Calculated properties

DFT-PBEsol run on β-Si3N4(0001) with 6.0 NH2/nm² and 6.0 NH/nm², band of the bend of NH bonded to two Si (the lower in wavenumber of 2 such; one mode per cell) at the reacting site after the step N-H* + SiHCl3 → N-SiHCl2* + HCl, 1.5 nm² cell (remark: such values missed their lab check in r2SCAN+rVV10; the product may have lower forms) finished: harmonic frequency ω = 957 cm^-1
RPBE on r2SCAN geometries run on Nb2N (space group P-31m), Sb at an interstitial site (remark: not checked against measurements; a lower, disordered structure isn't counted; it pushes an atom of N off its site) finished: dissolution energy of Sb, referenced to bulk Sb = 7.90 eV